{"compound": "cubic Si", "space_group": "Fd-3m", "system": "nitrogen on a silicon site at a coherent twin boundary (CTB) on (111), charge state 0, with its electron or hole retained, as under heavy doping", "method": "DFT-r2SCAN", "Bader charge on N at the site closest to the fault plane [e]": -2.13, "distance between nitrogen and its closest atom, for N on the site nearest the fault plane [Å]": 2.025, "Bader charge on N in the bulk-like region far from the fault [e]": -2.12, "nearest-neighbor distance of N far from the fault [Å]": 2.011, "V_rel (far from the fault) [Å3]": -26.0}
{"compound": "hydroxyl-terminated hexagonal La2O3(0001) with a surface OH density of 10.0 nm⁻²", "system": "N atom (in C9H24N3Zr; bonded to 2 C and Zr; accepting an H bond from O; one of 3 alike) of the adsorbed product of the step O-H* + Zr(NEtMe)4 → O-Zr(NEtMe)3* + HNEtMe, adsorbed at a surface density of 0.83 × 10¹⁴ per cm²", "method": "r2SCAN on r2SCAN+rVV10 geometries", "remark": "one of several forms of this termination; the surface is metastable, as it has a lower form; the product may have lower forms; a little less sure, as it converged slowly", "net Bader charge of the core-ionized nitrogen atom, core-hole charge included [e]": -1.22, "ΔN_Bader of the adsorbate (core-hole state minus ground state, overestimates charge transfer)": 0.17}